Simulation summary

Compound  Space group  Case  Theory  Result
monoclinic Sm₂RuGe₂  #12  -  r2SCAN  imaginary part of the dielectric constant due to interband transitions at 3 eV 14; imaginary part of the dielectric constant due to interband transitions at 5 eV 9.7
monoclinic C₂₀H₁₆Br₂Fe₂  #14  -  r2SCAN+rVV10  ΔH_f 0.1 eV per atom
orthorhombic ScZrAg  #63  -  r2SCAN  intensity reflection coefficient at 450 nm 57 %; intensity reflection coefficient at 550 nm 56 %; intensity reflection coefficient at 633 nm 56 %; intensity reflection coefficient at 650 nm 57 %
tetragonal indium sulfide  #109  -  r2SCAN+rVV10  5s orbital population per In atom (occupied states) 0.9; DOS-weighted average of E − E_VBM over occupied In 5s states -5.72 eV; 5p orbital population per In atom (occupied states) 1.5; 3p orbital population per S atom (occupied states) 4.6; DOS-weighted average of E − E_VBM over occupied S 3p states -1.85 eV
cubic RbAg₄Cu₃F₁₂  #204  -  r2SCAN  ΔH_f -1.7 eV per atom
La6NiRu2Cl3  C2/m  99Ru Mössbauer spectrum  r2SCAN+rVV10  chemical isomer shift of Ru relative to ruthenium metal 0.57 mm/s; nuclear quadrupole coupling constant of ruthenium -0.46 mm/s; EFG V_zz (Ru) -5.97 ×10²¹ V/m²; asymmetry parameter η of the Ru EFG tensor 0.01
Sr4Zr4O11  P1  -  r2SCAN shifted to the HSE06 gap  theoretical absorption onset energy minus bandgap 0.16 eV; energy at which direct absorption first reaches 10 per micrometre 1.72 eV; α_direct at λ = 589 nm 7.3 per μm; theoretical maximum power conversion efficiency of a 0.5 μm thick solar cell from direct absorption 27.9 %
monoclinic RbTmSiSe₄  #11  -  r2SCAN+rVV10 shifted to the HSE06 gap  static index of refraction (electronic only) 2.31; optical permittivity ε_opt 5.32; index of refraction at 589 nm 2.42; double refraction at long wavelengths 0.106; 589 nm birefringence 0.137; Abbe number 15